Computed values

formula & space group & system & theory & result & expt. \\
\hline
Ca$_5$ZnO$_6$ & C2/m & - & DFT-HSE06 & computed bandgap 4.9 eV & - \\
PdZrF$_6$ & R$\bar{3}$ & - & DFT-HSE06 & computed min. direct gap 4.37 eV; computed E$_{gap}$ with SO coupling 4.27 eV & - \\
In$_2$TeS$_2$ & I4$_1$md & - & r2SCAN+rVV10 & self-trapped hole level depth 0.40 eV; self-trapping energy for holes 0.138 eV & - \\
Y2Rh2Si & C2/c & - & DFT-r2SCAN & calculated density 7.03 g cm⁻³; decomposition energy (negative if stable) 45 meV/atom; crystal binding energy relative to isolated atoms 5.75 eV atom⁻¹; electronic DOS g(E$_F$) 0.65 per eV per atom & - \\
HfZnAl$_2$ & P4/mmm & (212) slab & DFT-r2SCAN & vacuum work function 4.2 eV & - \\
CoAl4 & Cmmm & interstitial B & DFT-r2SCAN & binding energy E$_b$ of one inserted B atom -1.41 eV; effective volume of one added boron atom 0.6 Å³; change in total magnetic moment of the cell on adding one B atom 0.00 Bohr magnetons & - \\
TmNiGe$_3$ & Cmmm & (101) slab, non-spin-polarized & DFT-r2SCAN & surface energy σ 1.2 J m⁻² & - \\
Zn2SiO4 & Pbca & - & DFT-r2SCAN & ΔH$_f$ -2.2 eV atom⁻¹ & Zn2SiO4 (willemite, R-3): formation enthalpy -1644 kJ/mol (298 K) \\